Computed values

r2SCAN+rVV10 gives the Se_{Ge}[0] defect (site 2 of 3) in Ge₃Sb₂Se₂Te₄ (space group Cm, No. 8) (33-atom supercell, elemental reference states) a formation energy of 1.0 eV.

BLYP predicts that BaAgInP₂ (110) (space group C2/m, No. 12) (8.1 Å thick film) has an electron affinity of 2.2 eV.

r2SCAN+D3(BJ)-ATM gives N substituting for O in AuO (space group I41/a) (1 in 16) (remark: doubtful: it includes the strain energy of another functional's geometry) a substitution energy of 2.4 eV.

DFT (PBEsol) gives W3GaAl3Ge2 (space group C2) an elastic Debye temperature of 438.5 K.

rev-vdW-DF2 gives BaPdZn₂ (112̄0) (space group R3m, No. 160) (6.6 Å thick film) a density of states within about 0.2 eV of the Fermi level of 0.560 states/eV per atom.

SevenNet-0 (machine-learned potential) predicts that ScPd₆Sn₂ (space group P6̄2m, No. 189) has a formation energy of -0.6 eV per atom.

DFT (r2SCAN) gives Sb substituting for Pb in MgPbSn2Te4 (space group P2/m) (1 in 4) (remark: doubtful) a net spin moment of the cell of 0.268 μB and a largest spin moment on one atom of 0.104 μB.

vdW-DF2 predicts that the Cu_{W} defect in tetragonal BaWO₄ (1 in every 4 substituted) has a net spin moment of the cell of 1 μB and a largest spin moment on one atom of 0.356 μB.

GAM gives Pt₈Ni (100) (space group I4/mmm, No. 139) (16.5 Å thick film) a density of states within about 0.2 eV of the Fermi level of 1.584 states/eV per atom, a spin polarisation near the Fermi level of -36.95 % and a largest spin moment on one atom of 0.944 μB.

DFT (PBEsol) predicts that the Ni_{Ag}[0] defect (site 1 of 2) in Ag₃Ni₃TeO₈ (space group C2/m, No. 12) (supercell of 30 atoms) (remark: doubtful) has a density of states within about 0.4 eV of the Fermi level of 0.329 states/eV per atom, a net spin moment of the cell of 9 μB and a largest spin moment on one atom of 1.350 μB.

DFT (r2SCAN) predicts that a neutral K vacancy (14-fold site) in K3Cu3P2 (space group R-3m) (32-atom cell, from the pure elements) has a formation energy of 1.8 eV.

MS-PBEl predicts that Al₄P₃As (space group P3m1, No. 156) has a mean electron effective mass of 0.34 electron masses.